DFT results

* elementary step AlH(CH₃)Cl* → AlHCl* + CH₃* on CoAl(110) with mixed Al/Co termination: rev-vdW-DF2 (remark: this method puts whole depositions too far uphill) reaction energy (each species adsorbed separately) -0.26 eV